Calculated properties

Formula & Space group & Case & Method & Remark & Result \\
\hline
monoclinic GeSe4Sn & C2 & -1% uniaxial strain along [100] & r²SCAN & - & lowest zone-centre optic mode frequency (negative when imaginary) 50.23 1/cm \\
Ti2W3S4Se6 & P3m1 & - & rVV10 & - & ρ_calc 6.727 g/cm³; average nearest-neighbor distance 2.518 Å; unit cell dimension a 3.406 Å; lattice parameter c 30.69 Å; mean bond length between the W site and its 6 nearest neighbours 2.551 Å \\
rhombohedral Bi2InS4Tl & R-3m & 1 + 1 superlattice & r2SCANh & - & calculated band gap 0.64 eV \\
tetragonal LaRuSc & P4/nmm & - & HSE06 & - & E_f -0.43 eV/atom \\
orthorhombic FeV4W & Cmmm & - & GGA-PBEsol & - & density of states within about 0.2 eV of the Fermi energy 0.542 states/eV per atom; VRH shear modulus G 107.7 GPa; Young's modulus (Voigt–Reuss–Hill average) 280.7 GPa; isotropic Poisson ratio (VRH) 0.303; isotropic aggregate VP 6.305 km s⁻¹; vt (polycrystal) 3.351 km s⁻¹ \\
monoclinic Ca2GaIn3Te8 & Pm & - & r²SCAN & - & E_f -0.83 eV/atom \\
monoclinic AsCPV2 & P2/m & - & N12-SX & - & density of states within about 0.4 eV of the Fermi energy 0.325 states/eV per atom \\
monoclinic Al2F8Mg & C2/m & - & rVV10 & - & E_f -3.59 eV/atom \\
HfRu2B2 & I4/mmm & - & r²SCAN & - & volume 12.0 Å3/atom \\
hexagonal C2Nb4PS & P-6m2 & - & GGA-PBEsol & without LO-TO splitting & highest phonon wavenumber at q = 0 (without LO–TO splitting) 639 1/cm \\
rhombohedral C2Ge5Sn & R3m & -0.75% biaxial strain in the (0001) plane & r²SCAN & - & unit cell dimension a 3.705 Å; lattice parameter c 37.36 Å; ρ_calc 5.674 g/cm³; average nearest-neighbor distance 2.125 Å; minimum first-shell distance around C 1.540 Å; maximum distance from C to its first-shell neighbors 1.540 Å \\
orthorhombic C2N2Nb3V & Pmm2 & - & GGA-PBEsol & - & B0 308 GPa \\